antipolar Pbca phase of ZrO$_{2}$ with 12.5% C substitution on the cation sublattice, fully relaxed Zr$_{28}$C$_{4}$O$_{64}$ supercell, one special quasi-random structure; r2SCAN (remark: not checked against measurements); energy relative to the monoclinic phase 65.4 meV per formula unit
t-ZrO$_{2}$:Li (P42/nmc) with 6.25% Li on the cation sublattice and 4.69% charge-compensating V_O on the O sublattice, fully relaxed Zr$_{30}$Li$_{2}$O$_{61}$ supercell, one special quasi-random structure; LDA (remark: the same calculation in r2SCAN+rVV10 missed its lab check; the tetragonal cell has distorted in this method); energy relative to the monoclinic phase -23.6 meV per formula unit
antipolar orthorhombic (Pbca) HfO2 with Sn on 37.5% of the cation sites, stress-free, one quasi-random Hf20Sn12O64 cell; HSE06 on r2SCAN+rVV10 geometries (remark: not checked against measurements; the monoclinic phase is strongly distorted); energy relative to the monoclinic phase 103.3 meV per formula unit
Si-substituted HfO$_{2}$ with the tetragonal P42/nmc structure and an Si cation fraction of 12.5%, fully relaxed Hf$_{28}$Si$_{4}$O$_{64}$ supercell, one special quasi-random structure; r2SCAN+rVV10 (remark: this method missed its lab check; the monoclinic phase is strongly distorted; the tetragonal cell is distorted, and is tetragonal only on average); energy relative to the monoclinic phase 15.5 meV per formula unit
antipolar orthorhombic (Pbca) ZrO2 with La on 12.5% of the cation sites and compensating vacancies on 3.12% of the O sites, with the dopants filling adjacent cation planes in turn, normal to the polar phase's c axis, no external stress, supercell composition Zr$_{28}$La$_{4}$O$_{62}$; r2SCAN (remark: not checked against measurements; the antipolar phase is strongly distorted); energy relative to the monoclinic phase -21.0 meV per formula unit
antipolar Pbca phase of Hf$_{0.5}$Zr$_{0.5}$O$_{2}$ with 25% Ge substitution on the cation sublattice, fully relaxed Hf$_{12}$Zr$_{12}$Ge$_{8}$O$_{64}$ supercell, one special quasi-random structure; r2SCAN+rVV10 (remark: not checked against measurements; the monoclinic phase is strongly distorted); energy relative to the monoclinic phase 128.4 meV per formula unit
antipolar Pbca phase of ZrO$_{2}$ with 37.5% Ti substitution on the cation sublattice, fully relaxed Zr$_{20}$Ti$_{12}$O$_{64}$ supercell, one special quasi-random structure; r2SCAN+rVV10 (remark: not checked against measurements); energy relative to the monoclinic phase 60.4 meV per formula unit
tetragonal (P42/nmc) ZrO2 with Gd on 12.5% of the cation sites, Ce on 6.25% of the cation sites and compensating vacancies on 3.12% of the O sites, stress-free, one quasi-random Zr26Gd4Ce2O62 cell; r2SCAN (remark: the same calculation in r2SCAN+rVV10 missed its lab check; the tetragonal cell has distorted in this method); energy relative to the monoclinic phase -27.7 meV per formula unit
antipolar orthorhombic (Pbca) ZrO2 with Sn on 37.5% of the cation sites, stress-free, one quasi-random Zr20Sn12O64 cell; r2SCAN (remark: not checked against measurements; the monoclinic phase is strongly distorted); energy relative to the monoclinic phase 77.9 meV per formula unit
tetragonal P42/nmc Hf$_{0.5}$Zr$_{0.5}$O$_{2}$ with Y and P substituting 9.38% and 9.38% of the cations, respectively, fully relaxed Hf$_{13}$Zr$_{13}$Y$_{3}$P$_{3}$O$_{64}$ supercell, one special quasi-random structure; LDA (remark: the same calculation in r2SCAN+rVV10 missed its lab check; a more distorted form of the stress-free monoclinic phase is lower; the tetragonal cell is distorted, and is tetragonal only on average); energy relative to the monoclinic phase -122.8 meV per formula unit
titanium-doped HfO$_{2}$, orthorhombic, space group Pbcn (No. 60), 37.5% cation-site doping, fully relaxed Hf$_{20}$Ti$_{12}$O$_{64}$ supercell, one special quasi-random structure; LDA (remark: not checked against measurements); energy relative to the monoclinic phase 96.1 meV per formula unit
antipolar orthorhombic (Pbca) ZrO2 with Si on 12.5% of the cation sites, stress-free, one quasi-random Zr28Si4O64 cell; r2SCAN+rVV10 (remark: not checked against measurements; the monoclinic phase is strongly distorted; a more distorted form of the stress-free monoclinic phase is lower); energy relative to the monoclinic phase 68.5 meV per formula unit
tetragonal (P42/nmc) Hf0.5Zr0.5O2 with Ti on 37.5% of the cation sites, stress-free, one quasi-random Ti12Hf10Zr10O64 cell; LDA (remark: the same calculation in r2SCAN+rVV10 missed its lab check; the tetragonal cell is distorted, and is tetragonal only on average); energy relative to the monoclinic phase 70.2 meV per formula unit
Ge-substituted ZrO$_{2}$ with the tetragonal P42/nmc structure and an Ge cation fraction of 25%, fully relaxed Zr$_{24}$Ge$_{8}$O$_{64}$ supercell, one special quasi-random structure; r2SCAN+rVV10 (remark: this method missed its lab check; the monoclinic phase is strongly distorted; the tetragonal cell is distorted, and is tetragonal only on average); energy relative to the monoclinic phase -13.1 meV per formula unit
antipolar HfO$_{2}$ (orthorhombic, Pbca, No. 61) with an overall Si cation-site occupancy of 12.5% and dopants filling consecutive cation planes in sequence parallel to the polar phase's ac plane, no external stress, supercell composition Hf$_{28}$Si$_{4}$O$_{64}$; r2SCAN+rVV10 (remark: not checked against measurements; the monoclinic phase is strongly distorted); energy relative to the monoclinic phase 123.4 meV per formula unit
Sn-substituted Hf$_{0.5}$Zr$_{0.5}$O$_{2}$ with the tetragonal P42/nmc structure and an Sn cation fraction of 37.5%, fully relaxed Sn$_{12}$Hf$_{10}$Zr$_{10}$O$_{64}$ supercell, one special quasi-random structure; PBEsol (remark: the same calculation in r2SCAN+rVV10 missed its lab check; the monoclinic phase is strongly distorted); energy relative to the monoclinic phase 56.8 meV per formula unit